Relaxed structures from a DFT study of the reaction Si-CH3 + CH3OH → Si-OCH3 + CH4 of one molecule with one Si-CH3 bond in organosilicate glass (SiCOH) with one methyl group to three Si (modelled as Si30C10O55H30)

They can include metastable forms, forms that only their symmetry keeps from distorting, and reference structures, such as a clean host or a free molecule. Many lattices were held, and may come from another functional. Learned potentials proposed many of the starting structures, and made any amorphous part.

A cell of the film with the gas or its products, at a minimum along the reaction's path (11 C, 34 H, 56 O and 30 Si atoms), relaxed in r2SCAN+rVV10:
131
Lattice="11.9512 -0.0943 0.067 -0.0942 12.1278 0.0674 0.0664 0.0679 11.9111" pbc="T T T"
O 9.592 1.269 0.065
O 2.566 5.93 0.161
Si 2.721 2.44 0.259
O 2.937 10.712 0.439
Si 9.511 11.794 0.389
O 8.722 3.669 0.666
Si 8.35 5.256 0.696
C 7.841 11.125 0.747
O 3.453 1.133 0.865
O 9.736 6.112 0.905
H 7.886 10.09 1.098
O 0.34 6.881 1.349
O 1.826 3.098 1.42
H 7.315 11.725 1.494
O 11.509 4.313 1.57
O 10.57 11.556 1.615
Si 2.801 11.854 1.579
Si 11.027 5.827 1.826
H 6.26 5.031 1.914
O 1.225 12.074 1.89
C 7.196 5.575 2.083
O 11.544 1.813 2.195
Si 0.44 3.264 2.203
H 6.956 6.639 2.175
Si 11.793 0.227 2.378
H 1.255 8.244 2.476
H 4.851 11.443 2.844
H 7.625 5.234 3.032
O 1.558 9.002 2.998
C 3.779 11.334 3.038
H 4.157 2.845 3.247
H 9.447 8.633 3.2
H 3.567 10.276 3.207
H 5.196 1.416 3.275
O 10.63 6.024 3.381
H 11.209 8.622 3.416
H 8.441 11.011 3.467
H 10.33 10.11 3.625
H 5.87 2.995 3.675
O 0.792 3.66 3.721
C 4.983 2.358 3.779
C 10.273 9.038 3.796
H 5.405 5.786 3.884
H 3.522 11.888 3.945
H 7.924 0.421 4.026
O 11.564 12.042 4.022
H 6.854 11.08 4.245
H 2.877 8.033 4.307
C 1.906 8.549 4.305
C 7.879 11.47 4.28
H 1.155 7.867 4.725
H 4.978 7.222 4.814
O 2.631 5.098 4.906
C 5.268 6.17 4.896
Si 10.493 5.72 4.97
H 1.961 9.427 4.952
Si 1.187 4.394 5.097
O 10.69 2.057 5.226
O 9.545 4.427 5.246
Si 11.295 0.555 5.386
H 6.233 6.123 5.412
O 0.034 5.478 5.462
Si 4.618 2.206 5.576
Si 10.034 8.643 5.569
O 9.848 7.012 5.704
Si 4.005 5.196 5.791
O 3.192 1.472 5.91
Si 8.601 11.124 5.943
O 8.204 2.26 5.992
Si 9.641 3.002 6.022
O 10.098 11.745 6.144
O 0.685 0.727 6.217
O 4.545 3.713 6.186
O 8.757 9.502 6.174
O 1.305 3.308 6.288
O 5.762 1.36 6.351
H 4.383 9.002 6.504
O 11.339 9.05 6.453
Si 1.801 1.81 6.666
Si 7.262 1.331 6.948
H 4.175 10.68 7.031
O 7.663 11.904 7.034
O 3.636 5.918 7.185
C 4.351 9.656 7.381
O 10.143 3.21 7.541
O 1.575 9.265 7.779
Si 11.913 9.135 7.948
H 5.334 9.627 7.862
O 1.199 6.042 8.203
H 5.796 6.794 8.169
O 1.983 1.735 8.273
H 7.56 6.646 8.314
O 7.341 1.959 8.417
Si 2.784 6.129 8.516
Si 3.018 9.138 8.526
O 11.373 10.445 8.719
O 11.409 7.853 8.806
C 6.633 6.828 8.871
H 4.975 0.659 9.049
Si 10.599 3.723 9.001
O 10.673 5.343 9.004
O 3.162 7.601 9.07
Si 11.893 6.374 9.209
H 4.064 2.138 9.333
O 0.134 3.298 9.303
H 6.694 7.838 9.289
Si 1.009 1.967 9.552
O 6.323 4.092 9.604
O 11.932 0.644 9.749
C 4.894 1.535 9.702
Si 6.469 2.47 9.697
O 3.155 5.041 9.652
O 3.022 10.035 9.878
O 9.559 3.219 10.107
Si 11.513 11.223 10.122
Si 6.472 5.595 10.217
H 4.656 1.169 10.703
O 0.433 6.475 10.687
O 1.879 2.104 10.895
O 7.354 2.139 11.028
O 0.734 10.696 10.972
O 10.137 11.131 10.955
Si 3.704 5.156 11.18
O 7.779 5.73 11.175
O 5.156 5.859 11.174
Si 2.157 9.994 11.244
Si 8.854 2.606 11.426
O 1.872 8.483 11.735
H 7.314 11.211 11.737
O 3.86 3.649 11.759
Si 1.349 6.981 11.916

A cell of the film with the gas or its products, at a minimum along the reaction's path (11 C, 34 H, 56 O and 30 Si atoms), relaxed in r2SCAN+rVV10:
131
Lattice="11.9512 -0.0943 0.067 -0.0942 12.1278 0.0674 0.0664 0.0679 11.9111" pbc="T T T"
O 2.553 5.947 0.122
Si 2.724 2.455 0.215
O 2.943 10.742 0.4
Si 9.538 11.791 0.352
O 8.708 3.657 0.644
Si 8.329 5.243 0.665
C 7.871 11.112 0.71
O 3.457 1.161 0.844
O 9.707 6.106 0.874
H 7.923 10.074 1.053
O 0.306 6.881 1.297
O 1.815 3.123 1.356
O 11.483 4.309 1.538
H 7.345 11.703 1.464
O 10.602 11.548 1.573
Si 2.825 11.875 1.551
Si 11.011 5.83 1.784
H 6.235 5.013 1.884
O 1.248 12.064 1.889
C 7.167 5.566 2.046
O 11.559 1.811 2.149
H 6.921 6.629 2.12
Si 0.438 3.273 2.156
Si 11.81 0.231 2.347
H 4.893 11.389 2.746
H 7.598 5.245 3
C 3.826 11.335 2.983
H 9.531 8.631 3.125
H 5.268 1.394 3.236
H 4.205 2.804 3.172
H 3.565 10.298 3.208
O 10.612 6.019 3.343
H 11.286 8.586 3.354
H 8.556 11.057 3.418
H 10.427 10.098 3.547
H 5.909 2.993 3.616
C 5.033 2.34 3.721
O 0.807 3.655 3.674
H 2.821 8.023 3.732
C 10.357 9.028 3.725
H 5.383 5.899 3.835
H 3.622 11.913 3.888
H 7.988 0.447 3.975
H 1.137 7.559 4.01
O 11.55 12.057 3.99
H 6.947 11.083 4.151
C 7.961 11.495 4.22
C 1.96 8.181 4.389
O 1.649 9.566 4.361
O 2.652 5.094 4.842
H 4.933 7.285 4.831
Si 10.511 5.726 4.933
C 5.253 6.239 4.864
Si 1.208 4.396 5.043
H 0.954 9.72 5.02
O 10.717 2.09 5.201
O 9.55 4.45 5.239
Si 11.317 0.587 5.356
O 0.054 5.475 5.411
H 6.227 6.196 5.364
H 2.214 7.836 5.401
Si 4.655 2.215 5.517
Si 10.091 8.656 5.502
Si 4.021 5.208 5.736
O 9.898 7.034 5.671
O 3.224 1.498 5.861
Si 8.647 11.145 5.897
O 8.229 2.264 5.964
Si 9.658 3.02 6.003
O 4.598 3.733 6.101
O 8.822 9.521 6.106
O 10.131 11.78 6.138
O 0.721 0.743 6.165
O 1.331 3.322 6.245
O 5.785 1.367 6.31
H 4.322 9.075 6.414
O 11.414 9.089 6.368
Si 1.834 1.827 6.619
Si 7.282 1.329 6.91
H 4.19 10.723 7.036
O 7.68 11.9 6.978
O 3.628 5.886 7.144
C 4.35 9.678 7.327
O 10.156 3.219 7.525
Si -0.028 9.245 7.835
O 1.584 9.282 7.775
H 5.349 9.594 7.765
H 5.809 6.754 8.108
O 2.007 1.751 8.227
O 1.194 6.068 8.151
H 7.571 6.59 8.261
O 7.354 1.946 8.384
Si 2.779 6.129 8.47
Si 3.043 9.143 8.492
O 11.376 7.859 8.71
O 11.36 10.454 8.663
C 6.644 6.789 8.812
Si 10.616 3.732 8.983
O 10.682 5.351 8.99
O 3.184 7.599 9.011
H 5.028 0.585 9.067
Si 11.892 6.401 9.162
H 6.712 7.803 9.217
H 4.086 2.058 9.273
O 0.156 3.31 9.273
Si 1.028 1.974 9.504
O 6.306 4.064 9.579
O 3.127 5.045 9.616
O 11.947 0.653 9.684
C 4.919 1.485 9.681
Si 6.478 2.444 9.667
O 3.069 10.022 9.855
O 9.581 3.222 10.092
Si 11.528 11.234 10.065
Si 6.461 5.574 10.174
O 0.448 6.552 10.63
H 4.667 1.156 10.691
O 1.897 2.09 10.85
O 0.761 10.701 10.893
O 10.163 11.14 10.913
O 7.374 2.119 10.991
Si 3.687 5.173 11.139
O 7.761 5.707 11.14
O 5.141 5.872 11.115
Si 2.18 10.004 11.206
Si 8.865 2.6 11.4
O 3.859 3.665 11.714
O 1.891 8.51 11.736
H 7.343 11.203 11.702
Si 1.341 7.013 11.898
O 9.678 1.335 11.952

A cell of the film with the gas or its products, at a minimum along the reaction's path (11 C, 34 H, 56 O and 30 Si atoms), relaxed in r2SCAN+rVV10:
131
Lattice="11.9512 -0.0943 0.067 -0.0942 12.1278 0.0674 0.0664 0.0679 11.9111" pbc="T T T"
Si 1.434 6.901 0.084
Si 2.878 2.419 0.33
O 2.727 5.926 0.268
Si 9.716 11.778 0.392
O 3.13 10.662 0.601
C 8.008 11.162 0.622
O 8.978 3.588 0.723
Si 8.457 5.131 0.766
H 8.001 10.097 0.865
O 3.582 1.113 0.985
O 9.769 6.082 1.01
O 0.411 6.88 1.348
O 1.913 3.078 1.426
H 7.488 11.703 1.418
O 11.616 4.328 1.639
O 10.647 11.561 1.722
Si 2.88 11.85 1.676
O 1.28 12.062 1.845
H 6.462 4.399 1.888
Si 11.117 5.843 1.866
H 7.628 8.077 1.93
H 6.607 6.153 2.042
C 7.168 5.218 2.071
O 11.65 1.839 2.279
Si 0.561 3.286 2.254
Si 11.888 0.252 2.436
H 0.163 9.38 2.491
C 7.778 8.426 2.953
H 8.679 9.034 2.995
H 4.538 2.55 3.09
H 7.591 5.086 3.073
H 4.694 11.141 3.195
H 6.911 9.011 3.267
C 3.616 11.313 3.27
H 5.486 1.084 3.373
O 10.754 6.078 3.42
H 3.151 10.353 3.527
H 9.024 11.172 3.464
H 6.24 2.668 3.554
H 7.896 7.566 3.614
C 0.182 9.16 3.561
C 5.315 2.102 3.719
H 0.576 8.147 3.698
O 0.989 3.7 3.751
O 11.853 -0.048 4.019
H 8.494 0.603 3.979
H 5.63 6.217 4
O 10.79 9.175 4.116
H 0.827 9.873 4.081
H 7.358 11.298 4.053
H 3.419 12.007 4.091
C 8.385 11.647 4.21
O 2.847 5.18 4.88
H 4.83 7.493 4.919
Si 10.704 5.803 5.008
C 5.335 6.525 5.006
Si 1.406 4.482 5.097
O 10.913 2.137 5.247
Si 11.546 0.65 5.439
O 9.768 4.519 5.356
O 0.266 5.58 5.448
Si 4.912 2.249 5.504
H 6.245 6.661 5.599
Si 10.397 8.736 5.626
O 10.108 7.131 5.72
Si 4.228 5.277 5.755
O 3.45 1.646 5.924
O 4.949 3.83 5.868
Si 8.931 11.232 5.918
O 8.434 2.333 6.054
Si 9.874 3.067 6.077
O 9.094 9.603 6.094
O 0.972 0.845 6.205
O 1.533 3.433 6.324
O 10.394 11.86 6.29
O 5.987 1.44 6.406
O 11.687 9.068 6.542
H 4.673 9.068 6.595
Si 2.057 1.942 6.685
Si 7.494 1.364 6.971
O 7.888 11.936 6.966
H 4.474 10.707 7.233
O 3.834 5.676 7.27
C 4.651 9.662 7.513
O 10.408 3.212 7.591
Si 0.26 9.241 7.986
O 1.873 9.276 7.959
H 5.641 9.601 7.976
O 1.412 6.062 8.23
H 5.977 6.694 8.209
O 2.218 1.833 8.292
H 7.737 6.521 8.373
O 7.565 1.915 8.473
Si 2.993 6.047 8.57
Si 3.337 9.081 8.648
O 11.632 10.465 8.767
C 6.807 6.719 8.918
O 11.646 7.875 8.882
O 10.885 5.366 9.03
Si 10.825 3.747 9.051
O 3.469 7.511 9.073
Si 0.163 6.477 9.185
H 5.351 0.397 9.31
H 4.317 1.827 9.306
H 6.874 7.729 9.334
O 0.356 3.336 9.393
Si 1.239 2 9.58
O 0.213 0.765 9.682
O 6.413 3.992 9.662
C 5.16 1.353 9.812
Si 6.672 2.384 9.756
O 3.268 4.991 9.765
O 3.401 9.906 10.048
O 9.758 3.248 10.129
Si 11.8 11.248 10.16
Si 6.606 5.496 10.269
O 0.656 6.449 10.721
H 4.877 1.123 10.841
O 2.123 2.066 10.918
O 1.083 10.754 10.946
O 10.46 11.084 11.036
O 7.591 2.108 11.074
O 7.913 5.587 11.227
O 5.303 5.823 11.224
Si 3.846 5.133 11.279
Si 2.424 9.959 11.334
Si 9.097 2.577 11.44
H 7.511 11.374 11.605
O 2.022 8.477 11.824
O 9.943 1.308 11.921
O 4.028 3.632 11.88

A cell of the film after the reaction, with the volatile product taken out (10 C, 30 H, 56 O and 30 Si atoms), relaxed in r2SCAN+rVV10:
126
Lattice="11.9512 -0.0943 0.067 -0.0942 12.1278 0.0674 0.0664 0.0679 11.9111" pbc="T T T"
O 9.78 1.254 0.138
Si 1.504 6.88 0.089
O 2.812 5.922 0.22
Si 2.906 2.421 0.322
Si 9.695 11.778 0.453
O 3.139 10.666 0.574
O 8.873 3.649 0.728
Si 8.532 5.245 0.702
C 8.022 11.09 0.747
O 9.93 6.083 0.883
O 3.609 1.107 0.959
H 8.075 10.058 1.108
O 0.535 6.817 1.395
O 1.992 3.091 1.458
H 7.47 11.685 1.48
O 11.653 4.276 1.63
O 10.701 11.536 1.722
Si 2.939 11.842 1.67
Si 11.198 5.806 1.842
H 6.404 5.142 1.891
O 1.345 12.015 1.918
C 7.367 5.634 2.065
H 7.19 6.712 2.136
O 11.719 1.799 2.252
Si 0.612 3.252 2.255
Si 11.937 0.217 2.454
H 0.029 9.322 2.47
H 7.765 5.289 3.025
H 4.857 11.258 3.105
H 4.406 2.752 3.203
C 3.771 11.323 3.22
H 5.424 1.311 3.322
O 10.752 6.029 3.381
C 0.078 9.123 3.542
H 3.408 10.319 3.47
H 8.993 10.982 3.479
H 6.117 2.905 3.623
H 0.476 8.113 3.688
C 5.222 2.285 3.766
O 0.993 3.645 3.768
H 8.419 0.433 3.895
H 5.617 5.993 3.933
O 11.859 -0.061 4.038
H 0.742 9.845 4.027
O 10.702 9.153 4.136
H 7.32 11.103 4.057
H 3.54 11.98 4.064
C 8.338 11.488 4.192
H 4.936 7.367 4.801
O 2.835 5.128 4.902
C 5.376 6.373 4.928
Si 10.688 5.754 4.974
Si 1.391 4.434 5.113
O 10.898 2.098 5.289
O 9.752 4.471 5.324
O 0.246 5.538 5.433
Si 11.52 0.606 5.464
H 6.312 6.48 5.485
Si 4.856 2.255 5.567
Si 10.339 8.681 5.644
O 10.076 7.071 5.693
Si 4.207 5.259 5.785
O 3.41 1.585 5.942
Si 8.888 11.16 5.915
O 8.411 2.297 6.049
Si 9.847 3.04 6.088
O 4.845 3.796 6.086
O 9.038 9.535 6.137
O 0.927 0.797 6.263
O 1.505 3.389 6.345
O 10.352 11.796 6.27
O 5.964 1.407 6.388
H 4.629 8.965 6.611
O 11.619 9.012 6.572
Si 2.024 1.896 6.713
O 7.85 11.892 6.945
Si 7.471 1.322 6.96
O 3.811 5.864 7.228
H 4.431 10.639 7.155
C 4.603 9.611 7.494
O 10.344 3.229 7.612
O 1.821 9.265 7.933
Si 0.209 9.212 8.009
H 5.588 9.573 7.969
H 5.986 6.744 8.17
O 2.204 1.8 8.319
O 1.391 6.029 8.255
H 7.748 6.56 8.283
O 7.561 1.853 8.468
Si 2.978 6.082 8.569
Si 3.276 9.092 8.644
O 11.586 10.433 8.803
C 6.836 6.76 8.856
O 11.634 7.847 8.933
H 5.163 0.606 9.096
Si 10.793 3.724 9.08
O 10.868 5.343 9.097
O 3.391 7.54 9.143
Si 0.156 6.448 9.229
H 6.925 7.767 9.275
H 4.264 2.088 9.401
O 0.331 3.302 9.383
Si 1.222 1.978 9.6
O 6.538 4.025 9.591
O 0.21 0.735 9.71
Si 6.68 2.405 9.725
O 3.336 4.985 9.705
C 5.098 1.48 9.753
O 3.317 9.97 10.01
O 9.754 3.201 10.178
Si 6.68 5.529 10.206
Si 11.754 11.227 10.192
H 4.875 1.114 10.757
O 0.685 6.426 10.754
O 2.091 2.076 10.946
O 1.002 10.709 11.015
O 10.393 11.132 11.045
O 7.548 2.101 11.072
Si 3.911 5.119 11.224
O 7.989 5.674 11.156
O 5.374 5.795 11.174
Si 2.393 9.963 11.336
Si 9.036 2.585 11.489
H 7.522 11.166 11.722
O 4.06 3.616 11.826
O 2.061 8.465 11.828

A cell of the film after the reaction, with the volatile product taken out (10 C, 30 H, 56 O and 30 Si atoms), relaxed in r2SCAN+rVV10:
126
Lattice="11.9512 -0.0943 0.067 -0.0942 12.1278 0.0674 0.0664 0.0679 11.9111" pbc="T T T"
O 9.813 1.249 0.104
Si 1.47 6.883 0.066
O 2.776 5.924 0.204
Si 2.895 2.414 0.31
Si 9.715 11.772 0.427
O 3.135 10.647 0.586
O 8.864 3.62 0.727
Si 8.506 5.213 0.721
C 8.038 11.091 0.719
O 3.597 1.099 0.945
O 9.894 6.066 0.902
H 8.089 10.055 1.067
O 1.973 3.082 1.44
O 0.504 6.809 1.373
H 7.492 11.68 1.461
O 11.633 4.267 1.629
O 10.712 11.529 1.703
Si 2.939 11.835 1.671
Si 11.176 5.797 1.841
H 6.407 5.035 1.946
O 1.349 12.011 1.935
C 7.348 5.576 2.096
H 7.121 6.646 2.149
O 11.714 1.793 2.261
Si 0.602 3.249 2.25
H 0.037 9.304 2.438
Si 11.934 0.21 2.453
H 4.409 2.725 3.15
H 7.776 5.269 3.057
H 4.866 11.241 3.093
C 3.783 11.321 3.218
H 5.435 1.29 3.293
O 10.748 6.031 3.383
C 0.088 9.119 3.513
H 3.408 10.323 3.477
H 9.014 10.989 3.475
H 6.122 2.893 3.56
C 5.23 2.273 3.718
H 0.492 8.114 3.673
O 0.999 3.658 3.755
H 8.461 0.451 3.881
H 5.598 6.084 3.921
H 0.749 9.85 3.988
H 7.342 11.137 4.048
O 10.712 9.149 4.107
H 3.567 11.985 4.059
O 11.739 12.055 4.102
C 8.365 11.508 4.183
H 4.865 7.424 4.801
O 2.843 5.143 4.883
C 5.346 6.448 4.919
Si 10.696 5.769 4.978
Si 1.399 4.451 5.098
O 10.912 2.116 5.272
O 9.761 4.489 5.339
O 0.258 5.555 5.423
Si 11.526 0.621 5.455
Si 4.874 2.275 5.521
H 6.279 6.585 5.476
Si 10.363 8.701 5.625
O 10.097 7.091 5.697
Si 4.218 5.28 5.76
O 3.424 1.628 5.919
Si 8.904 11.182 5.912
O 8.421 2.302 6.021
O 4.896 3.826 6.007
Si 9.855 3.046 6.079
O 9.066 9.557 6.127
O 0.948 0.815 6.23
O 5.972 1.421 6.349
O 1.51 3.411 6.334
O 10.358 11.831 6.287
O 11.655 9.047 6.534
H 4.667 8.979 6.616
Si 2.036 1.918 6.692
Si 7.472 1.338 6.933
O 7.85 11.906 6.932
O 3.823 5.823 7.228
H 4.474 10.645 7.186
C 4.637 9.611 7.51
O 10.345 3.21 7.608
O 1.849 9.27 7.925
Si 0.236 9.227 7.976
H 5.618 9.559 7.991
O 1.395 6.034 8.23
H 5.99 6.711 8.167
O 2.21 1.818 8.298
H 7.751 6.519 8.301
O 7.55 1.887 8.435
Si 2.979 6.069 8.556
Si 3.3 9.083 8.643
O 11.614 10.444 8.778
C 6.832 6.729 8.862
O 11.641 7.857 8.878
O 10.865 5.353 9.047
Si 10.797 3.733 9.064
O 3.404 7.524 9.126
H 5.229 0.513 9.157
Si 0.152 6.458 9.189
H 6.921 7.74 9.273
H 4.279 1.984 9.354
O 0.338 3.324 9.371
Si 1.223 1.993 9.577
O 6.493 4.004 9.627
O 0.199 0.757 9.674
Si 6.677 2.386 9.72
O 3.311 4.973 9.701
C 5.12 1.421 9.76
O 3.345 9.943 10.021
O 9.764 3.228 10.175
Si 6.651 5.514 10.223
Si 11.773 11.245 10.163
O 0.658 6.437 10.723
H 4.882 1.105 10.778
O 2.091 2.073 10.926
O 7.574 2.071 11.044
O 1.041 10.759 10.979
O 10.419 11.121 11.025
Si 3.883 5.118 11.22
O 7.951 5.654 11.184
O 5.34 5.807 11.175
Si 2.397 9.965 11.329
Si 9.052 2.576 11.472
H 7.534 11.181 11.696
O 4.046 3.618 11.826
O 2.013 8.475 11.81

A cell of the film after the gas was taken out (10 C, 30 H, 55 O and 30 Si atoms), relaxed in r2SCAN+rVV10:
125
Lattice="11.9512 -0.0943 0.067 -0.0942 12.1278 0.0674 0.0664 0.0679 11.9111" pbc="T T T"
O 2.552 5.918 0.197
Si 2.707 2.427 0.275
Si 9.477 11.791 0.369
O 2.928 10.683 0.501
O 8.713 3.651 0.692
Si 8.324 5.237 0.703
C 7.795 11.117 0.656
O 3.42 1.114 0.903
O 9.697 6.111 0.899
H 7.838 10.075 0.988
O 0.296 6.901 1.349
O 1.794 3.076 1.423
H 7.25 11.699 1.403
O 11.499 4.335 1.55
Si 2.698 11.859 1.59
O 10.448 11.586 1.672
Si 10.999 5.843 1.816
O 1.097 12.074 1.752
H 6.233 5.005 1.93
C 7.162 5.564 2.085
H 6.911 6.627 2.149
O 11.477 1.853 2.182
Si 0.409 3.285 2.196
Si 11.716 0.271 2.353
H 7.598 5.254 3.041
H 9.708 8.667 3.13
H 4.503 11.155 3.122
H 4.218 2.635 3.151
C 3.424 11.324 3.187
H 5.245 1.205 3.318
O 10.581 6.008 3.37
H 2.953 10.369 3.45
H 8.601 11.033 3.423
H 11.435 8.538 3.491
H 5.928 2.813 3.569
H 10.626 10.091 3.639
C 5.037 2.193 3.73
O 0.777 3.663 3.715
C 10.502 9.023 3.796
O 11.702 -0.033 3.938
H 5.414 5.98 3.902
H 8.041 0.438 3.953
H 3.221 12.025 4.001
H 6.984 11.084 4.139
C 8 11.488 4.213
H 4.742 7.345 4.794
O 2.644 5.105 4.864
C 5.184 6.349 4.903
Si 10.5 5.732 4.964
Si 1.197 4.417 5.074
O 10.716 2.087 5.237
O 9.556 4.447 5.282
Si 11.339 0.594 5.38
O 0.053 5.509 5.431
Si 4.673 2.206 5.532
H 6.124 6.445 5.454
Si 10.132 8.65 5.554
Si 4.018 5.222 5.747
O 9.876 7.034 5.697
O 3.23 1.541 5.926
Si 8.671 11.141 5.897
O 8.23 2.27 6.01
Si 9.663 3.019 6.044
O 4.665 3.757 6.015
O 8.841 9.521 6.104
O 10.159 11.767 6.14
O 0.736 0.763 6.197
O 1.32 3.35 6.285
O 5.788 1.373 6.361
H 4.399 9.036 6.505
O 11.42 9.04 6.466
Si 1.829 1.859 6.668
Si 7.291 1.321 6.946
O 7.699 11.896 6.977
H 4.21 10.697 7.089
O 3.626 5.798 7.201
C 4.387 9.662 7.403
O 10.167 3.211 7.564
Si -0.003 9.236 7.91
O 1.611 9.291 7.868
H 5.378 9.612 7.863
O 1.199 6.053 8.207
H 5.787 6.775 8.167
O 1.984 1.778 8.276
H 7.551 6.635 8.327
O 7.359 1.908 8.434
Si 2.785 6.092 8.521
Si 3.075 9.118 8.56
O 11.368 10.455 8.716
O 11.422 7.868 8.831
C 6.618 6.809 8.876
H 4.967 0.633 9.049
Si 10.6 3.74 9.025
O 10.678 5.358 9.018
O 3.215 7.563 9.042
Si 11.903 6.385 9.227
H 4.057 2.11 9.348
H 6.668 7.816 9.302
O 0.129 3.311 9.351
Si 1.009 1.978 9.56
O 6.299 4.068 9.571
O 11.939 0.648 9.742
C 4.893 1.507 9.704
Si 6.464 2.449 9.689
O 3.114 5.018 9.685
O 3.134 9.979 9.938
O 9.539 3.25 10.117
Si 11.544 11.224 10.12
Si 6.449 5.563 10.21
H 4.667 1.14 10.708
O 0.451 6.478 10.698
O 1.889 2.083 10.9
O 0.805 10.696 10.914
O 7.336 2.154 11.036
O 10.195 11.108 10.992
Si 3.679 5.142 11.206
O 7.751 5.68 11.175
O 5.136 5.833 11.171
Si 2.2 9.971 11.257
Si 8.84 2.613 11.426
H 7.291 11.218 11.633
O 3.85 3.634 11.79
O 1.884 8.474 11.757
O 9.648 1.327 11.93
Si 1.338 6.98 11.953

A cell of the film with the gas or its products, at a minimum along the reaction's path (11 C, 34 H, 56 O and 30 Si atoms), relaxed in r2SCAN+rVV10:
131
Lattice="12.0529 -0.1665 0.149 -0.1665 11.8521 0.194 0.1479 0.1981 12.4905" pbc="T T T"
O 10.391 0.052 0.169
H 2.8 3.957 0.365
O 3.752 9.079 0.456
O 4.161 1.205 0.599
Si 2.568 1.54 0.616
Si 8.757 5.363 0.662
H 8.025 10.272 0.783
H 10.364 7.178 0.887
H 8.253 8.53 0.879
C 2.243 3.298 1.04
H 1.177 3.536 0.95
O 6.581 2.153 1.095
O 5.66 7.341 1.075
O 9.24 2.108 1.301
Si 10.069 0.755 1.583
Si 5.387 1.2 1.627
H 2.826 6.275 1.627
C 9.844 6.508 1.579
O 1.817 0.532 1.677
O 7.969 4.347 1.67
Si 4.381 8.172 1.655
Si 7.874 2.761 1.867
O 5.79 11.545 2.044
H 2.562 3.518 2.064
H 10.601 5.902 2.091
H 9.305 7.097 2.327
O 11.416 1.113 2.414
C 3.146 7.015 2.367
O 8.974 11.581 2.595
H 2.261 7.555 2.714
Si 0.667 0.467 2.815
O 4.909 9.159 2.836
O 4.851 1.745 3.07
H 11.701 7.71 3.056
H 3.577 6.478 3.218
Si 5.645 10.501 3.289
O 0.012 10.798 3.298
O 7.747 2.395 3.426
O 7.134 10.17 3.843
Si 8.535 10.954 4.011
O 8.017 7.267 4.109
C 11.719 7.916 4.128
O 1.209 1.117 4.186
H 7.732 5.265 4.33
H 9.434 5.743 4.425
H 0.675 7.881 4.354
Si 4.881 1.025 4.531
Si 11.287 9.656 4.498
O 9.661 9.892 4.463
O 4.796 11.267 4.456
H 11.033 7.219 4.618
H 8.446 8.002 4.57
C 8.41 6.034 4.705
O 8.544 0.323 4.88
Si 7.744 1.741 4.891
O 3.582 1.461 5.347
O 6.205 1.505 5.34
H 5.86 7.417 5.33
Si 1.975 1.422 5.588
H 1.6 3.853 5.606
O 8.486 2.788 5.847
H 8.346 6.07 5.797
H 5.903 5.779 5.995
O 11.738 10.033 6.004
H 4.462 6.785 6.229
C 5.558 6.8 6.182
C 1.374 3.013 6.271
H 0.289 2.976 6.418
O 1.719 0.23 6.651
H 11.94 6.55 6.865
H 1.837 3.205 7.244
O 9.722 4.545 7.327
Si 8.883 3.168 7.354
Si 11.231 10.048 7.532
H 0.748 5.412 7.553
C 0.03 6.226 7.684
O 7.731 7.999 7.691
Si 6.19 7.448 7.779
O 10.282 8.767 7.774
O 10.395 11.392 7.831
O 3.129 10.161 7.851
O 9.794 1.983 7.992
Si 1.851 11.121 8.093
O 8.001 0.023 8.207
O 7.523 3.318 8.217
O 5.262 8.693 8.228
O 0.518 10.198 8.307
H 3.582 4.613 8.36
H 0.462 6.964 8.367
Si 9.544 0.452 8.468
Si 10.489 5.422 8.482
Si 9.057 8.112 8.613
Si 4.408 9.904 8.824
O 5.288 11.268 8.836
O 6.139 6.279 8.915
O 9.522 6.617 9.011
H 3.041 6.119 9.119
O 2.345 0.15 9.227
C 3.535 5.16 9.308
Si 6.635 11.831 9.516
O 10.704 4.423 9.733
Si 7.132 2.987 9.761
O 6.58 1.475 9.888
O 8.811 9.03 9.918
H 2.911 4.582 9.997
Si 5.239 5.408 9.952
O 9.767 0.355 10.073
O 5.967 3.981 10.217
O 3.904 9.516 10.305
O 0.165 0.252 10.558
O 8.478 3.165 10.645
H 1.281 7.887 10.594
Si 1.759 0.157 10.737
O 7.058 10.862 10.726
Si 9.985 3.675 10.964
Si 7.782 9.465 11.115
Si 10.865 0.794 11.174
O 6.603 8.346 11.162
O 10.944 2.405 11.271
O 5.212 6.162 11.402
H 2.5 6.932 11.465
C 1.902 7.848 11.496
O 2.229 1.445 11.583
Si 2.968 9.345 11.618
O 2.017 10.667 11.717
Si 6.349 7.069 12.118
O 9.897 4.701 12.194
O 7.753 6.282 12.263
H 1.23 7.786 12.358
H 9.673 9.756 12.691
C 8.593 9.608 12.751
